First-principles data

Ba3 Ge1 O5 (space group P-43m) was studied in r2SCAN, where its static dielectric constant equals 15.9.
Within r2SCAN, MgZn5Se6 (space group P3m1) is found to have a static dielectric constant of 9.0.